O-deficient, Lu-doped monoclinic HfO2 (P21/c), 6.25% of cation sites holding Lu and 1.56% of O sites empty for charge neutrality (polar-phase (111) in-plane lattice, ε_∥ = -2%, this phase in its lowest-energy epitaxial orientation, single quasirandom Hf30Lu2O63 supercell) was studied in r²SCAN+rVV10 (remark: the monoclinic phase is strongly distorted), where its mean Z* of Lu equals 3.86 e, its mean Z* of Hf equals 5.13 e and its mean Z* of O equals -2.57 e.